Calculated properties

Q: What does HISS give for ZnRhF6 (R-3) (+0.8% biaxial strain in the (0001) plane)?
A: The magnetic moment is 0.12 μB per atom.

Task: estimate the r²SCAN+rVV10 result for Fe5Ti (F-43m, No. 216) (at 5 GPa) (remark: doubtful).
Answer: magnetic moment 1.92 μB per atom